First-principles data

compound	space group	system	method	remark	E_f [eV]
Pt2Se3Te	P3m1	neutral Pt vacancy (site 2 of 4), 36-atom cell, from the pure elements	vdW-DF-cx	doubtful: it includes the strain energy of another functional's geometry	1.55